DFT results

PBE0-D3(BJ) on r²SCAN+rVV10 geometries predicts that one Cl2 molecule in compacted amorphous SiO₂ (remark: not checked against measurements; the glass is a bond-switching model; for the intact gas, which may also react with the glass) has a dissolution energy at the most favourable site (referenced to the free gas, negative for binding, 5-cell median) of 0.31 eV. rev-vdW-DF2 on r²SCAN+rVV10 geometries predicts that one NH3 molecule in porous methylated silica glass (SiCOH) containing two CH3 groups per three Si (modeled by Si₂₇C₁₈O₄₅H₅₄) (remark: not checked against measurements; the glass is a bond-switching model) has a dissolution energy at the most favourable site (referenced to the free gas, negative for binding, 5-cell median) of -0.36 eV.